DFT results

Task: estimate the HSE06 hybrid DFT result for NaHTeO3 (P-1).
Answer: calculated Eg (direct) 5.27 eV, calculated band gap with SOC 4.37 eV, density 3.55 g/cm3 and energy above the convex hull of competing phases 63 meV atom⁻¹

Q: What does r2SCAN+rVV10 give for MgIn2Se4 (I-4)?
A: The V/N is 28.1 Å³ per atom.

Q: What does a learned potential give for Fe3Si (Pm-3m) (pair: Fe Si)?
A: The minimum MLIP antisite pair formation energy (cells relaxed with the MLIP, not with DFT) is 1.35 eV and the E(lowest other ordering) − E(crystal) from an ML potential (ML-relaxed cells without DFT relaxation, smallest cells only unless clearly negative in another) is 18 meV atom⁻¹.

Task: estimate the GW (G₀W₀@r2SCAN) result for As4SiSr4 (I-42m, no. 121) (start: r²SCAN).
Answer: calculated Eg 1.68 eV

Task: estimate the r2SCAN+rVV10 result for Cl6TaTl (C2/c, no. 15).
Answer: V/N 25.8 Å³ per atom

Q: What does r2SCAN meta-GGA give for B8Hf7Sn3 (P-6m2, no. 187)?
A: The net spin moment is 0.00 μ_B/atom.

Task: estimate the HSE06 hybrid DFT result for AsGePt (P2_1/c, no. 14).
Answer: net spin moment 0.00 μ_B/atom

Task: estimate the r2SCAN meta-GGA result for GaPd3 (Pm-3m, no. 221) (wavelength: 633, thickness: 10).
Answer: chroma 3, solar absorptance αs (flat surface) 38 %, light transmittance τv of a layer of thickness 10 nm under daylight illumination 13 %, energy width of the hyperbolic regime 0.00 eV, difference in %R between polarizations (λ = 633 nm) 0 points and spectrally averaged (400–700 nm) volume-normalised absorption of a small nanosphere in water 11.9 μm² per μm³